DFT results

With DFT-PBE, we obtain for TaAl [P4/mmm, #123] (ε_[001] = +1%, uniaxial) a cell volume per atom of 16.8 Å3/atom.